gaseous Ni(tfac)2, tfac: trifluoroacetylacetonato | ωB97M-V//PBE0-D3(BJ) (remark: spin-contaminated; a ground state's spin is unsure) | spin multiplicity 2S+1 of the electronic ground state 1
the reaction cyclo[CH(O)CH2CH2CHCHCH]* → chd* + O* on Ru(10-15), chd: 1,3-cyclohexadiene | RPBE//rev-vdW-DF2 | barrier height from the adsorbed reactant to the transition state 0.21 eV